HSE06 ΔSCF on r2SCAN+rVV10 geometries predicts that a Zr atom (bonded to 4 N, and to 2 O of the surface) of intact adsorbed Zr(NEtMe)4 on bare (-111) surface of monoclinic ZrO₂ (coverage 0.75 per nm²) (remark: its lab check passed, but had no case like this; its calibration, in a metal, may not carry over; less sure for a transition metal in a compound) has a core-level Zr 3d5/2 binding energy (from the vacuum level of the adsorbate-free surface, calibrated to one measured line) of 185.66 eV.